Computed values

According to rev-vdW-DF2, an ordered monolayer of the sulfonic acid C10H5F17O3S (R-SO3H → RSO3* + ½ H2, R = 1H,1H,2H,2H-perfluorodecyl) on bare (111)-oriented platinum surface (3.75 × 10¹⁴ molecules/cm², 1 per cell) (remark: this kind of calculation missed its lab check; such tilts were far too large; includes a rearrangement of the surface) has a tilt of the tails from the surface normal of 33 degrees. According to rev-vdW-DF2, an ordered monolayer of the alcohol C8H18O (R-OH → RO* + H*, R = octyl, H* on a surface anion) on α-Al2O3 (surface orientation (1-102), no adsorbates) (4.11 × 10¹⁴ molecules/cm², 1 per cell) (remark: this kind of calculation missed its lab check; such tilts were far too large) has a tilt of the tails from the surface normal of 46 degrees.